First-principles data

| compound | space group | system | theory | remark | result |
|---|---|---|---|---|---|
| AsClCuP | P3m1, #156 | keeping the CuSbPCl lattice | MACE-MPA-0+D3(BJ) (machine-learned potential) | without LO-TO splitting | highest optical phonon frequency at Γ 236 cm^-1 |
| CdLi₃ | Fm-3m, #225 | - | vdW-DF2 | - | V/N 18 Å^3/atom |